First-principles data

formula	system	method	remark	Si 2p XPS peak position in binding energy (E$_{F}$ = 0, calibrated to one measured peak) [eV]
sandwich of non-crystalline Al$_{2}$O$_{3}$ between TaN(001) slabs (oxygen content raised by 4.8 atoms per nm²)	added Si atom (bonded to 4 O at 1.62 to 1.72 Å; 2.9 Å into the amorphous Al2O3 from the electrode's outer plane) at Si on Al's site (2.9 Å into the amorphous Al2O3 from the electrode's outer plane) in a stack	LAK ΔSCF on r²SCAN geometries	atoms' shifts narrowly missed their lab check; one small model of the interface; the stack has a lower, rebuilt form; the oxide's binding energies are probably too high	103.68
amorphous SiO2 between Ru(0001) electrodes with 1.1 more O per nm²	Si atom (bonded to 3 O at 1.63 to 1.66 Å and 1 Si at 2.51 Å; 1.4 Å from the defect's centre; 4.8 Å into the amorphous SiO2 from the electrode's outer plane) at an O vacancy (3.8 Å into the amorphous SiO2 from the electrode's outer plane) in a stack	PBEsol ΔSCF on r²SCAN geometries	atoms' shifts narrowly missed their lab check; one small model of the interface; the oxide's binding energies are probably too high	102.38